First-principles data

Q: What does HSE06-D3(BJ)//r²SCAN+rVV10 give for the reaction NH2* + iPrOH → OiPr* + NH3 (iPrOH = isopropanol) on amorphous Si3N4 with 4.3 NH2 and 4.3 NH per nm² (1.16 nm² cell) (remark: r2SCAN+rVV10 missed its lab check on barriers; its edge-sharing tetrahedra may be unusually reactive; one patch of a glass that a learned potential made; the slab has a lower form)?
A: The activation energy Ea referenced to the adsorbed state is 1.64 eV and the apparent barrier (transition state vs. separated reactants) is 0.72 eV.

Task: estimate the optB88-vdW//r²SCAN+rVV10 result for the reaction Hacac → acac* + H* (by O-H scission; Hacac = acetylacetone (enol)) on bare molybdenum(110) (1.12 nm² cell) (remark: r2SCAN+rVV10 missed its lab check on barriers).
Answer: activation energy Ea referenced to the adsorbed state 0.55 eV and apparent barrier (transition state vs. separated reactants) -1.88 eV

Q: What does HSE06-D3(BJ)//r²SCAN+rVV10 give for the reaction MgCp2 → Mg(C5H5)* + C5H5* (dissociative adsorption) on bare p(2×2) reconstruction of Si(100), dimers buckled (1.18 nm² cell) (remark: r2SCAN+rVV10 missed its lab check on barriers)?
A: The ΔE‡ (from an intermediate) is 0.59 eV, the apparent activation energy (TS relative to the separated reactants) is -1.36 eV and the reverse barrier from an intermediate is 0.68 eV.

Task: estimate the rev-vdW-DF2//r²SCAN+rVV10 result for the etch step (*O)3Si(CH3) + HCl(g) → (*O)2SiCl(CH3) + *OH (HCl breaking the Si-O back bond) on amorphous SiO2 slab with 4.1 Si-bound CH3 groups per nm² of surface (at the Si that starts bonded to O at 1.61, O at 1.64, O at 1.66 and C at 1.84 Å, whose 1.66 Å bond breaks, 1.45 nm² cell) (remark: r2SCAN+rVV10 missed its lab check on barriers; may include the release of crowding strain; one patch of a glass that a learned potential made; one site of one small amorphous model).
Answer: forward barrier from the adsorbed state 1.33 eV, E(TS) − E(separated reactants) 0.96 eV and reverse barrier height 2.00 eV

Task: estimate the rev-vdW-DF2//r²SCAN+rVV10 result for the reaction Cl* + H* → HCl(g) (recombinative desorption) at neighbouring atoms of two dimers in one row (Si-Cl and Si-H) on otherwise uncovered Si0.5Ge0.5(001)-2×1, commensurate with the silicon lattice at −2.0% strain (2.36 nm² cell) (remark: r2SCAN+rVV10 missed its lab check on barriers; one random arrangement of the alloy; the saddle may be that of another motion).
Answer: ΔE‡ 2.10 eV, reverse activation barrier measured from the adsorbed final state 0.09 eV and energetic span of the reaction path, desorption included (largest rise from any state to a later one) 2.38 eV

Q: What does r²SCAN+rVV10 give for the reaction MoO2Cl2 → MoO2Cl* + Cl* at a full inhibitor layer of butylphosphonic acid (bound by BuPO3H2 → PC4H10O3* + ½ H2; 5.6 per nm²), less one molecule per cell, on bare TiN(100) (1.78 nm² cell) (remark: not checked against measurements; the adsorbed precursor is ionized, so this holds only at about one per cell)?
A: The activation energy Ea referenced to the adsorbed state is 0.86 eV.

Q: What does optB88-vdW//r²SCAN+rVV10 give for the reaction SiH3Cl → SiH3* + Cl* on bare Ge(100) slab with buckled Ge–Ge dimers in p(2×2) periodicity (1.28 nm² cell) (remark: r2SCAN+rVV10 missed its lab check on barriers; a lower path may exist)?
A: The activation energy Ea referenced to the adsorbed state is 0.36 eV and the apparent barrier (transition state vs. separated reactants) is -0.12 eV.

Q: What does r²SCAN+rVV10 give for the reaction O-H* + Hf(MeCp)2Me2 → O-Hf(MeCp)Me2* + MeCpH (Hf(MeCp)2Me2 = dimethylbis(methylcyclopentadienyl)hafnium) on a-Al2O3 (7.2 OH/nm²) (2.22 nm² cell) (remark: this method missed its lab check on barriers; includes a surface proton's move; one patch of a glass that a learned potential made; the slab has a lower form)?
A: The activation energy Ea referenced to the adsorbed state is 0.86 eV.

Task: estimate the r²SCAN+rVV10 result for the reaction C6H6 → C6H5* + H* (by C-H scission) on bare copper(111) (0.88 nm² cell) (remark: this method missed its lab check on barriers).
Answer: activation energy Ea referenced to the adsorbed state 1.57 eV and apparent barrier (transition state vs. separated reactants) 0.78 eV

Q: What does optB88-vdW//r²SCAN+rVV10 give for the reaction ethanedithiol → C2H5S2* + H* (by S-H scission; ethanedithiol = 1,2-ethanedithiol) on bare tungsten(110) (1.13 nm² cell) (remark: r2SCAN+rVV10 missed its lab check on barriers)?
A: The activation energy Ea referenced to the adsorbed state is 0.31 eV and the apparent barrier (transition state vs. separated reactants) is -2.23 eV.

Q: What does optB88-vdW//r²SCAN+rVV10 give for the reaction C6H11O* + H* → C6H12O at a full inhibitor layer of 3-hexyne (bound by hexyne + H* → C6H11*; 2.7 per nm²) on a-TiO2 (4.1 OH/nm²) (1.46 nm² cell) (remark: r2SCAN+rVV10 missed its lab check on layers' densities and losses; one patch of a glass that a learned potential made)?
A: The energy barrier to reaction is 0.78 eV, the energy of reaction to the adsorbed products is 0.66 eV, the overall reaction energy to the desorbed, non-interacting products is 2.29 eV and the desorption energy E_des of the gas-phase product is 1.63 eV.

Task: estimate the r²SCAN+rVV10 result for the reaction H* + H* → H2(g) (recombinative desorption) at neighbouring atoms of two dimers in one row (Si-H and Si-H) on otherwise adsorbate-free Si(001) 2×1 surface with one Ga atom in the subsurface directly under the adsorption site (2.36 nm² cell) (remark: this method missed its lab check on barriers; a bare dimer is flat rather than buckled in some state).
Answer: ΔE‡ 2.17 eV and reverse activation barrier measured from the adsorbed final state 0.09 eV